Computed values

With detailed balance with unit sticking on r2SCAN+rVV10//rev-vdW-DF2, we obtain for SiCl3OCH3 adsorbed on the Si-terminated NbSi2(10-12) surface (remark: the same calculation in rev-vdW-DF2 missed its lab check on binding energies) a log10 of the rate constant for desorption in s⁻¹ at 200 °C of 12.2, a log10 of the rate constant for desorption in s⁻¹ at 300 °C of 12.9 and a log10 of the rate constant for desorption in s⁻¹ at 400 °C of 13.4.